Relaxed structures from a DFT study of interstitial Na at the Si core of the Lomer edge dislocation in SiC (F-43m)

They can include metastable forms and reference structures, such as a clean host or a free molecule. Learned potentials proposed many of the starting structures, and made any amorphous part.

The defect in the dipole's cell (C280NaSi280, net moment 1 μB), relaxed in r2SCAN:
561
Lattice="15.3561 -15.482 -1.5404 15.3562 15.482 1.5401 0 0 12.3218" pbc="T T T"
Si 15.306 -13.818 0
C 13.907 -12.651 0
C 16.956 -12.72 0
Si 15.738 -9.396 0.002
Si 18.809 -9.427 0.006
Si 12.73 -9.321 0.001
Si 9.722 -9.208 0.001
C 14.269 -8.266 0.002
C 17.3 -8.298 0.005
C 20.402 -8.32 0.016
C 8.181 -8.195 0
C 11.263 -8.209 0.001
Si 6.651 -5.155 0
Si 9.729 -5.167 0.001
Si 12.748 -5.088 0.004
Si 15.75 -5.007 0.005
Si 18.83 -4.954 0.005
Si 21.968 -4.875 0.004
Si 25.12 -4.874 0.002
C 8.195 -4.172 0.001
C 11.211 -4.075 0.005
C 5.188 -4.044 -0.002
C 14.188 -3.933 0.007
C 17.234 -3.878 0.005
C 20.347 -3.792 0.003
C 26.748 -3.786 0.001
C 23.546 -3.688 0.002
Si 9.437 -1.086 0.023
Si 7.056 -1.003 0.001
Si 12.33 -0.78 0.048
Si 4.177 -0.658 -0.002
Si 15.349 -0.657 0.032
Si 1.12 -0.577 0.001
Si 18.39 -0.532 0.001
Si 28.729 -0.513 0.001
Si 21.562 -0.367 0.001
Si 25.537 -0.362 0.001
C 13.741 0.38 0.077
C 15.064 -14.903 1.541
Si 14.068 -11.564 1.54
Si 17.117 -11.629 1.54
C 18.751 -10.554 1.541
C 15.658 -10.489 1.541
C 12.671 -10.375 1.54
Si 8.182 -7.184 1.541
Si 11.269 -7.192 1.542
Si 14.288 -7.204 1.543
Si 17.326 -7.194 1.545
Si 20.425 -7.189 1.549
Si 23.534 -7.192 1.547
C 6.639 -6.171 1.54
C 9.731 -6.179 1.541
C 12.779 -6.129 1.544
C 15.791 -6.092 1.545
C 18.864 -6.07 1.548
C 21.984 -6.023 1.547
Si 8.196 -3.172 1.541
Si 5.261 -2.998 1.536
Si 20.268 -2.67 1.543
Si 26.832 -2.663 1.541
Si 23.548 -2.534 1.541
C 6.792 -2.026 1.532
C 3.935 -1.746 1.539
C 18.579 -1.624 1.544
C 28.528 -1.609 1.541
C 21.78 -1.48 1.542
C 25.317 -1.477 1.541
Si 10.202 1.418 1.52
Si 6.225 1.459 1.533
Si 3.038 1.607 1.539
Si 13.372 1.562 1.538
Si 16.432 1.646 1.538
Si 19.443 1.753 1.54
Si 27.643 1.759 1.54
Si 22.253 2.085 1.54
Si 24.829 2.087 1.541
C 8.133 2.428 1.511
C 4.761 2.67 1.538
C 11.606 2.662 1.521
C 14.771 2.746 1.539
C 17.817 2.825 1.54
C 20.699 3.048 1.541
C 26.381 3.049 1.541
C 23.539 3.323 1.541
Si 9.708 5.974 1.55
Si 12.889 6.046 1.542
Si 15.971 6.079 1.537
Si 18.986 6.162 1.54
Si 21.995 6.274 1.541
C 11.282 7.136 1.543
C 14.41 7.179 1.541
C 17.446 7.215 1.538
C 20.455 7.276 1.54
Si 19 10.421 1.539
Si 12.909 10.537 1.541
Si 16 10.498 1.54
C 14.516 11.626 1.541
C 17.57 11.583 1.54
Si 11.15 -3.051 1.556
Si 14.085 -2.868 1.559
Si 17.128 -2.787 1.552
C 9.635 -2.067 1.558
C 12.497 -1.827 1.577
C 15.516 -1.724 1.564
Si 6.579 5.992 1.557
C 8.16 7.142 1.555
Si 15.311 -13.817 3.081
C 13.911 -12.651 3.081
C 16.964 -12.721 3.081
Si 15.745 -9.4 3.081
Si 18.825 -9.439 3.081
Si 12.733 -9.323 3.081
Si 9.722 -9.209 3.081
C 14.274 -8.271 3.081
C 17.311 -8.307 3.081
C 20.427 -8.345 3.081
C 8.181 -8.196 3.08
C 11.265 -8.211 3.08
Si 6.648 -5.156 3.08
Si 9.722 -5.17 3.084
Si 12.742 -5.092 3.087
Si 15.745 -5.008 3.087
Si 18.826 -4.951 3.085
Si 21.966 -4.871 3.082
Si 25.121 -4.872 3.081
C 8.189 -4.173 3.081
C 11.202 -4.082 3.091
C 5.183 -4.045 3.078
C 14.181 -3.938 3.093
C 17.228 -3.877 3.088
C 20.343 -3.789 3.082
C 26.749 -3.786 3.081
C 23.546 -3.686 3.081
Si 7.046 -1.02 3.082
Si 9.349 -1.039 3.087
Si 4.179 -0.666 3.08
Si 12.218 -0.703 3.087
Si 1.124 -0.577 3.081
Si 15.27 -0.607 3.083
Si 18.365 -0.525 3.081
Si 28.731 -0.513 3.081
Si 21.554 -0.366 3.081
Si 25.537 -0.362 3.081
C 5.898 0.39 3.078
C 10.497 0.369 3.078
C 2.796 0.522 3.08
C 13.587 0.495 3.085
C 16.671 0.565 3.081
C 19.764 0.67 3.081
C 27.323 0.675 3.081
C 22.724 1.069 3.081
C 24.36 1.07 3.081
Si 8.175 3.583 3.069
Si 4.9 3.772 3.08
Si 11.464 3.763 3.079
Si 14.604 3.846 3.08
Si 17.654 3.915 3.081
Si 20.604 4.099 3.081
Si 26.473 4.1 3.081
Si 23.538 4.287 3.081
C 6.584 4.798 3.082
C 9.769 4.786 3.077
C 12.967 4.921 3.08
C 16.062 4.989 3.08
C 19.049 5.107 3.081
C 22.007 5.269 3.081
C 25.068 5.269 3.08
Si 11.289 8.283 3.082
Si 14.403 8.292 3.081
Si 17.441 8.289 3.079
Si 20.455 8.299 3.08
C 12.862 9.41 3.082
C 15.942 9.403 3.081
C 18.953 9.37 3.079
C 9.74 9.455 3.084
Si 14.635 12.727 3.081
Si 17.694 12.669 3.08
C 16.267 13.816 3.081
C 15.064 -14.903 4.621
Si 14.068 -11.564 4.621
Si 17.117 -11.629 4.622
C 18.751 -10.554 4.621
C 15.657 -10.49 4.621
C 12.671 -10.375 4.621
Si 8.179 -7.186 4.621
Si 11.266 -7.195 4.621
Si 14.288 -7.208 4.62
Si 17.326 -7.198 4.619
Si 20.426 -7.191 4.614
Si 23.534 -7.192 4.615
C 6.637 -6.171 4.622
C 9.727 -6.184 4.621
C 12.778 -6.136 4.621
C 15.792 -6.099 4.62
C 18.866 -6.074 4.616
C 21.983 -6.024 4.616
Si 8.189 -3.169 4.621
Si 5.254 -3.003 4.621
Si 11.131 -3.032 4.621
Si 14.055 -2.845 4.621
Si 17.109 -2.773 4.621
Si 20.261 -2.668 4.621
Si 26.832 -2.663 4.621
Si 23.546 -2.534 4.621
C 9.615 -2.053 4.621
C 6.778 -2.036 4.621
C 12.458 -1.781 4.621
C 3.931 -1.749 4.622
C 15.475 -1.689 4.621
C 18.564 -1.618 4.621
C 28.528 -1.608 4.621
C 21.774 -1.479 4.621
C 25.316 -1.477 4.621
Si 6.232 1.447 4.621
Si 10.144 1.435 4.621
Si 3.046 1.605 4.621
Si 13.329 1.587 4.621
Si 16.418 1.654 4.621
Si 19.438 1.755 4.621
Si 27.645 1.759 4.621
Si 22.252 2.085 4.621
Si 24.829 2.086 4.621
C 8.181 2.414 4.621
C 4.775 2.664 4.621
C 11.596 2.653 4.621
C 14.76 2.749 4.621
C 17.812 2.825 4.621
C 20.697 3.047 4.621
C 26.382 3.049 4.621
C 23.539 3.323 4.621
Si 9.745 5.946 4.621
Si 6.616 5.953 4.621
Si 12.898 6.041 4.621
Si 15.98 6.085 4.621
Si 18.989 6.163 4.621
Si 21.996 6.274 4.621
C 8.183 7.119 4.622
C 11.295 7.13 4.621
C 14.415 7.178 4.621
C 17.452 7.219 4.621
C 20.456 7.277 4.621
Si 18.998 10.419 4.62
Si 12.91 10.537 4.622
Si 16 10.498 4.621
C 14.516 11.625 4.622
C 17.568 11.582 4.621
C 20.403 -8.322 6.146
C 14.181 -3.939 6.149
Si 15.306 -13.818 6.162
C 13.907 -12.651 6.162
C 16.956 -12.72 6.162
Si 15.738 -9.398 6.161
Si 18.81 -9.429 6.156
Si 12.729 -9.322 6.161
Si 9.72 -9.209 6.162
C 14.268 -8.269 6.161
C 17.3 -8.301 6.158
C 8.179 -8.196 6.162
C 11.262 -8.211 6.162
Si 6.647 -5.156 6.162
Si 9.722 -5.17 6.159
Si 12.742 -5.092 6.156
Si 15.745 -5.009 6.154
Si 18.827 -4.955 6.155
Si 21.966 -4.874 6.158
Si 25.119 -4.874 6.16
C 8.189 -4.172 6.162
C 11.202 -4.082 6.152
C 5.183 -4.045 6.165
C 17.23 -3.88 6.153
C 20.343 -3.791 6.159
C 26.747 -3.787 6.161
C 23.544 -3.688 6.16
Si 7.046 -1.02 6.161
Si 9.349 -1.039 6.156
Si 4.179 -0.665 6.162
Si 12.218 -0.703 6.156
Si 1.124 -0.577 6.162
Si 15.27 -0.608 6.16
Si 18.365 -0.525 6.162
Si 28.731 -0.513 6.162
Si 21.554 -0.366 6.162
Si 25.537 -0.362 6.162
C 5.898 0.39 6.165
C 10.497 0.369 6.165
C 2.796 0.522 6.162
C 13.588 0.495 6.157
C 16.671 0.564 6.162
C 19.764 0.67 6.161
C 27.323 0.674 6.161
C 22.724 1.069 6.161
C 24.36 1.07 6.162
Si 8.175 3.583 6.174
Si 4.9 3.772 6.163
Si 11.464 3.763 6.164
Si 14.604 3.846 6.163
Si 17.654 3.915 6.162
Si 20.604 4.099 6.161
Si 26.473 4.1 6.161
Si 23.538 4.287 6.161
C 6.584 4.798 6.161
C 9.77 4.786 6.166
C 12.967 4.921 6.163
C 16.062 4.989 6.163
C 19.049 5.107 6.162
C 22.007 5.27 6.161
C 25.067 5.269 6.161
Si 11.289 8.283 6.161
Si 14.402 8.292 6.162
Si 17.441 8.289 6.163
Si 20.454 8.299 6.162
C 12.861 9.41 6.161
C 15.942 9.403 6.162
C 18.953 9.371 6.162
C 9.74 9.455 6.159
Si 14.635 12.727 6.162
Si 17.692 12.668 6.162
C 16.267 13.817 6.162
C 15.056 -14.905 7.702
Si 14.058 -11.564 7.702
Si 17.095 -11.625 7.703
C 15.642 -10.485 7.701
C 18.715 -10.536 7.696
C 12.664 -10.373 7.702
Si 8.181 -7.184 7.702
Si 11.268 -7.192 7.701
Si 14.286 -7.204 7.7
Si 17.321 -7.195 7.699
Si 20.42 -7.19 7.696
Si 23.526 -7.191 7.698
C 6.638 -6.172 7.703
C 9.73 -6.179 7.701
C 12.777 -6.129 7.699
C 15.788 -6.092 7.698
C 18.861 -6.071 7.698
C 21.979 -6.024 7.699
Si 8.196 -3.171 7.701
Si 11.151 -3.052 7.686
Si 5.261 -2.997 7.707
Si 14.085 -2.869 7.683
Si 17.129 -2.789 7.69
Si 20.268 -2.672 7.7
Si 26.831 -2.664 7.701
Si 23.547 -2.535 7.701
C 9.635 -2.067 7.684
C 6.793 -2.025 7.71
C 12.497 -1.827 7.665
C 3.935 -1.746 7.704
C 15.517 -1.725 7.679
C 18.58 -1.625 7.699
C 28.527 -1.609 7.701
C 21.78 -1.482 7.701
C 25.316 -1.478 7.702
Si 10.203 1.418 7.722
Si 6.225 1.458 7.709
Si 3.038 1.606 7.704
Si 13.372 1.562 7.704
Si 16.432 1.646 7.705
Si 19.443 1.753 7.703
Si 27.643 1.759 7.702
Si 22.252 2.085 7.702
Si 24.829 2.087 7.702
C 8.134 2.427 7.732
C 4.761 2.67 7.705
C 11.606 2.662 7.722
C 14.771 2.746 7.703
C 17.817 2.825 7.702
C 20.699 3.048 7.702
C 26.381 3.049 7.702
C 23.539 3.323 7.702
Si 6.579 5.991 7.686
Si 9.708 5.974 7.693
Si 12.889 6.046 7.701
Si 15.971 6.08 7.706
Si 18.986 6.162 7.702
Si 21.994 6.274 7.702
C 8.16 7.142 7.688
C 11.282 7.136 7.7
C 14.409 7.179 7.702
C 17.446 7.216 7.704
C 20.454 7.276 7.702
Si 18.998 10.42 7.704
Si 12.908 10.537 7.702
Si 15.999 10.498 7.702
C 14.515 11.625 7.702
C 17.568 11.582 7.703
Si 15.287 -13.815 9.242
C 13.891 -12.651 9.242
C 16.909 -12.718 9.242
Si 15.733 -9.396 9.242
Si 18.801 -9.427 9.242
Si 12.728 -9.321 9.242
Si 9.72 -9.208 9.242
C 14.266 -8.265 9.242
C 17.294 -8.297 9.242
C 20.397 -8.323 9.242
C 8.179 -8.195 9.242
C 11.262 -8.208 9.242
Si 6.651 -5.155 9.243
Si 9.729 -5.167 9.241
Si 12.748 -5.089 9.239
Si 15.749 -5.007 9.239
Si 18.829 -4.954 9.24
Si 21.966 -4.875 9.241
Si 25.118 -4.875 9.242
C 8.195 -4.172 9.242
C 11.21 -4.075 9.238
C 5.187 -4.044 9.245
C 14.188 -3.934 9.236
C 17.234 -3.878 9.238
C 20.347 -3.793 9.241
C 26.747 -3.787 9.242
C 23.545 -3.689 9.242
Si 9.437 -1.086 9.219
Si 7.056 -1.003 9.242
Si 12.331 -0.781 9.194
Si 4.176 -0.657 9.245
Si 15.35 -0.658 9.21
Si 1.12 -0.577 9.242
Si 18.39 -0.532 9.241
Si 28.728 -0.513 9.242
Si 21.562 -0.368 9.242
Si 25.537 -0.362 9.242
C 10.672 0.292 9.215
C 13.741 0.379 9.165
C 2.783 0.522 9.244
C 16.717 0.547 9.238
C 19.781 0.666 9.241
C 27.32 0.674 9.242
C 22.728 1.069 9.242
C 24.361 1.071 9.242
Si 4.851 3.797 9.239
Si 11.366 3.845 9.206
Si 14.573 3.828 9.246
Si 17.646 3.912 9.242
Si 20.6 4.099 9.242
Si 26.468 4.1 9.242
Si 23.535 4.287 9.242
C 9.684 4.839 9.224
C 6.506 4.876 9.207
C 12.938 4.927 9.24
C 16.041 4.976 9.248
C 19.042 5.105 9.242
C 22.004 5.269 9.242
C 25.064 5.27 9.242
Si 11.284 8.284 9.241
Si 14.399 8.292 9.243
Si 17.439 8.289 9.244
Si 20.454 8.298 9.243
C 12.858 9.41 9.242
C 15.94 9.403 9.243
C 18.952 9.37 9.244
C 9.735 9.455 9.241
Si 14.635 12.727 9.242
Si 17.693 12.669 9.243
C 16.266 13.816 9.242
C 5.888 0.408 9.256
Si 8.03 3.643 9.262
C 15.056 -14.905 10.782
Si 14.058 -11.563 10.782
Si 17.094 -11.625 10.782
C 15.642 -10.484 10.784
C 18.715 -10.535 10.788
C 12.664 -10.373 10.783
Si 8.183 -7.183 10.782
Si 11.269 -7.19 10.782
Si 14.287 -7.202 10.783
Si 17.322 -7.194 10.784
Si 20.42 -7.19 10.787
Si 23.527 -7.191 10.786
C 6.639 -6.171 10.782
C 9.732 -6.178 10.782
C 12.779 -6.126 10.782
C 15.789 -6.09 10.783
C 18.862 -6.071 10.784
C 21.979 -6.023 10.785
Si 8.203 -3.171 10.782
Si 5.267 -2.993 10.782
Si 11.165 -3.045 10.782
Si 14.095 -2.865 10.782
Si 17.134 -2.787 10.782
Si 20.273 -2.673 10.783
Si 26.832 -2.664 10.782
Si 23.549 -2.535 10.782
C 9.644 -2.067 10.782
C 6.804 -2.022 10.782
C 12.512 -1.81 10.782
C 3.938 -1.746 10.782
C 15.523 -1.714 10.782
C 18.589 -1.628 10.782
C 28.527 -1.609 10.782
C 21.784 -1.482 10.782
C 25.317 -1.478 10.782
Na 8.703 0.86 10.781
Si 11.199 1.18 10.782
Si 13.564 1.292 10.782
Si 2.985 1.62 10.782
Si 6.086 1.578 10.783
Si 16.454 1.623 10.782
Si 19.447 1.749 10.782
Si 27.636 1.76 10.782
Si 22.252 2.084 10.782
Si 24.826 2.087 10.782
C 4.616 2.693 10.783
C 7.618 2.705 10.783
C 14.741 2.707 10.782
C 17.816 2.823 10.782
C 11.253 2.937 10.782
C 20.697 3.048 10.782
C 26.375 3.05 10.782
C 23.536 3.323 10.782
Si 6.569 5.986 10.782
Si 9.703 5.974 10.782
Si 12.878 6.046 10.782
Si 15.967 6.08 10.782
Si 18.984 6.162 10.782
Si 21.993 6.274 10.782
C 8.153 7.14 10.782
C 11.276 7.138 10.782
C 14.404 7.177 10.782
C 17.443 7.215 10.782
C 20.453 7.276 10.783
Si 19 10.421 10.784
Si 12.908 10.537 10.782
Si 15.999 10.498 10.782
C 14.516 11.626 10.782
C 17.569 11.583 10.783
C 10.672 0.292 12.349
C 5.888 0.408 12.308
C 2.783 0.522 12.321
C 16.717 0.547 12.326
C 19.781 0.667 12.323
C 27.32 0.674 12.322
C 22.728 1.069 12.322
C 24.361 1.071 12.322
Si 8.03 3.644 12.303
Si 4.85 3.797 12.325
Si 14.573 3.828 12.319
Si 17.646 3.912 12.322
Si 20.601 4.099 12.323
Si 26.468 4.1 12.322
Si 23.535 4.287 12.322
C 9.684 4.839 12.341
C 12.938 4.927 12.325
C 16.041 4.976 12.316
C 19.042 5.105 12.322
C 22.004 5.269 12.322
C 25.064 5.27 12.322
Si 11.284 8.284 12.323
Si 14.399 8.292 12.322
Si 17.439 8.289 12.321
Si 20.455 8.298 12.322
C 12.859 9.41 12.323
C 15.94 9.403 12.322
C 18.952 9.37 12.322
C 9.735 9.455 12.324
Si 14.635 12.728 12.322
Si 17.695 12.67 12.322
C 16.267 13.817 12.322
Si 11.366 3.845 12.358
C 6.506 4.876 12.358
